{"compound": "(010) Ga₃As₂Sb surface", "space_group": "Imm2, no. 44", "system": "18.5 Å thick", "method": "SevenNet-0 (machine-learned potential)", "surface formation energy [J/m²]": 0.6}
{"compound": "ordered CuMnAs₀.₅Sb₀.₅", "space_group": "P4mm, no. 99", "method": "DFT (PBEsol)", "density of electronic states g(E) within roughly 0.4 eV on either side of the Fermi level [states/eV per atom]": 0.453, "spin polarization near the Fermi level [%]": 0.32, "largest on-site spin moment [Bohr magnetons]": 3.298}
{"compound": "TiVMn₂B₂", "space_group": "Fmm2, no. 42", "method": "DFT-LDA", "magnetic moment per atom [μ_B/atom]": 0.1}
{"compound": "ordered Ga₀.₇₅Al₀.₂₅N", "space_group": "Amm2, no. 38", "system": "neutral Al vacancy, 32-atom cell, chemical potentials of the pure elements", "method": "MACE-MPA-0 (machine-learned potential)", "E_form [eV]": 8.6}
{"compound": "(001) rock-salt calcium monoselenide surface", "system": "8.8 Å thick", "method": "DFT (PBE)", "calculated minimum vertical band gap [eV]": 2.278, "experimental value": "bulk CaSe (NaCl type, Fm-3m): smallest direct gap = 4.9 eV (single crystal, 2 K, direct gap at X point)"}
{"compound": "In₆P₅As", "space_group": "C222, no. 21", "system": "substitutional Zn impurity at the In site (next to 1 As and 3 P), 1/12 substitution", "method": "PET-OMat-S (machine-learned potential)", "substitution energy E_sub [eV]": 0.4}
{"compound": "ordered Sc₀.₆Al₀.₄N", "space_group": "C2/m, no. 12", "method": "DFT (PBEsol)", "volume per atom [Å^3/atom]": 10}
{"compound": "Cd2Zn2S3Te", "space_group": "P3m1", "system": "(11-20) surface, 6.1 Å film", "method": "DFT (PBEsol)", "surface formation energy [J/m²]": 0.3}
{"compound": "MgHfB₄", "space_group": "Pmmm, no. 47", "system": "substitutional Cd impurity at the Mg site, 1/4 substitution", "method": "r2SCAN+rVV10", "density of electronic states g(E) within roughly 0.4 eV on either side of the Fermi level [states/eV per atom]": 0.188}
{"compound": "AsSbCl₃I₃", "space_group": "P3, no. 143", "system": "two-dimensional structure, 1-layer slab", "method": "r2SCAN+rVV10", "remark": "doubtful", "electron affinity (EA) [eV]": 3.9}
{"compound": "(001) monoclinic hafnium dioxide surface", "system": "10.6 Å thick", "method": "r2SCAN meta-GGA", "remark": "doubtful: it includes the strain energy of another functional's geometry", "surface formation energy [J/m²]": 1.7}
{"compound": "NbSF₂", "space_group": "P4/mmm, no. 123", "system": "substitutional Ta impurity at the Nb site, 25% Ta-doped", "method": "DFT-LDA", "density of electronic states g(E) within roughly 0.4 eV on either side of the Fermi level [states/eV per atom]": 0.455}
{"compound": "Sn (elemental tin)", "space_group": "P6₃/mmc, no. 194", "system": "(0001) surface, H-capped slab of thickness 15.1 Å", "method": "r2SCAN meta-GGA", "calculated band gap [eV]": 0.2, "experimental value": "bulk Sn (α): band gap = 0.0 eV (300 K, direct)"}
{"compound": "(112̄0) ordered Hg₀.₂₅Mg₀.₇₅S₀.₅Se₀.₅ surface", "space_group": "P3m1, no. 156", "system": "6.2 Å thick", "method": "HSE06@PBE", "calculated band gap [eV]": 3.0}
{"compound": "MnFeCl₄", "space_group": "C2/m, no. 12", "system": "two-dimensional structure, N = 2 layers", "method": "DFT (PBE)", "total DOS at the Fermi energy [states/eV per atom]": 0.942, "spin polarization near the Fermi level [%]": -100, "largest on-site spin moment [Bohr magnetons]": 4.385}
{"compound": "MgZnO2", "space_group": "P3m1", "system": "Ga substituting for Zn (site 2 of 3), 1 in 9", "method": "DFT (PBE)", "lattice parameter along the a axis [Å]": 3.304, "lattice constant c [Å]": 15.69, "average distance from the dopant site to its 4 nearest neighbors [Å]": 1.919, "volumetric strain based on volume per atom [%]": 0.672}